According to r²SCAN, with independent particles, Co3PdO6 (space group P2/m) (gap: own, wavelength: 365, period: 100, width: 30, height: 150) has a film's refractive index n at 365 nm of 2.44 and a film's extinction coefficient k at 365 nm of 1.65.
According to r²SCAN, with independent particles, V3Mn2Ru (space group P4/mmm) (gap: HSE06, wavelength: 365, period: 100, width: 30, height: 150) has a film's refractive index n at 365 nm of 3.63 and a film's extinction coefficient k at 365 nm of 4.68.
At the r²SCAN, with independent particles level, Ni2CrSe4 (space group C2/m) (gap: HSE06, wavelength: 365, period: 100, width: 30, height: 150) shows a film's refractive index n at 365 nm of 2.23 and a film's extinction coefficient k at 365 nm of 1.96.
According to r²SCAN+rVV10, with independent particles, MgTa2S4 (space group P-3m1) (gap: own, wavelength: 365, period: 100, width: 30, height: 150) has a film's refractive index n at 365 nm of 3.31 and a film's extinction coefficient k at 365 nm of 1.45.
At the r²SCAN with the gap of VASP's r²SCAN, with independent particles level, Ba2Ir3O8 (space group C2/m) (gap: own, wavelength: 365, period: 100, width: 30, height: 150) shows a film's refractive index n at 365 nm of 2.49 and a film's extinction coefficient k at 365 nm of 0.57.
At the r²SCAN with the gap of HSE06, with independent particles level, Sc2IrO6 (space group P321) (gap: HSE06, wavelength: 365, period: 100, width: 30, height: 150) shows a film's refractive index n at 365 nm of 2.63 and a film's extinction coefficient k at 365 nm of 0.85.
At the PBEsol, with independent particles level, Sc7Ge2Te2 (space group Imm2) (gap: HSE06, wavelength: 365, period: 100, width: 30, height: 150) shows a film's refractive index n at 365 nm of 2.57 and a film's extinction coefficient k at 365 nm of 1.92.
According to r²SCAN, with independent particles, FeNiAs4 (space group P21/c) (gap: HSE06, wavelength: 365, period: 100, width: 30, height: 150) has a film's refractive index n at 365 nm of 3.42 and a film's extinction coefficient k at 365 nm of 3.25.